* gaseous Fe(CO)3(PH3), name: tricarbonyl(phosphine)iron: ωB97M-V//ωB97X-D3(BJ) (remark: a ground state's spin is unsure) 2S+1 (ground state) 3